Computed values

[r2SCAN meta-GGA] Ge in Fd-3m, interstitial He at the perfect screw dislocation, Burgers vector 1/2⟨110⟩, line along ⟨110⟩, core structure: glide set, reconstructed with a double period, one defect per 16.1 Å of line: distance from He to its nearest atom (in the bulk, charge 0) = 2.51 Å, Löwdin charge of He (in the bulk, charge 0) = 0.05 e, relaxation volume (in the bulk, charge 0) = 4.7 Å³